DFT results

crystal & space group & system & method & PBE decomposition energy Ed (compound minus competing-phase mixture) [meV per atom] \\
\hline
CaNi3In2 & P6/mmm, no. 191 & compare: mixture & PBE against the same mixture & -1 \\
Zr6Pt16Si7 & Fm-3m, no. 225 & compare: mixture & PBE against the same mixture & 49 \\